Calculated properties

atomic nitrogen incorporated interstitially just below the Al-terminated (100) facet of RuAl, nitrogen overlayer of 9.8 atoms/nm² (7 per cell), most loosely bound atom at its most stable interstitial site within a depth of 2.15 Å, others left adsorbed by rev-vdW-DF2 (remark: this method missed its lab check on pure metals) => ΔE relative to on-surface N 1.21 eV
interstitial N in the Mo(110) subsurface, nitrogen overlayer of 10.7 atoms/nm² (6 per cell), most loosely bound atom at its most stable interstitial site within a depth of 2.15 Å, others left adsorbed by BEEF-vdW on rescaled rev-vdW-DF2 geometries (remark: the same calculation in rev-vdW-DF2 missed its lab check on pure metals) => ΔE relative to on-surface N -0.15 eV
interstitial N in the W(110) subsurface, nitrogen overlayer of 5.3 atoms/nm² (3 per cell), most loosely bound atom at its most stable interstitial site within a depth of 2.15 Å, others left adsorbed by BEEF-vdW on rescaled rev-vdW-DF2 geometries (remark: the same calculation in rev-vdW-DF2 missed its lab check on pure metals) => ΔE relative to on-surface N 2.03 eV